Compound  Space group  Case  Method  Isotropic average of the electron mobility at T = 300 K [cm²/(V s)]  Direction-averaged hole drift mobility at 300 K [cm²/(V s)]  measured
hexagonal zinc telluride  P63mc, #186  +1.2% shear deformation between [11-20] and [0001]  PBEsol on HSE06 bands + SOC  1268  157.3  ZnTe (phase not stated): electron mobility = 340 cm²/(V s) (single crystal, n-type, strongly illuminated); unstrained ZnTe (zinc blende, F-43m): hole mobility = 100 cm²/(V s) (approximate)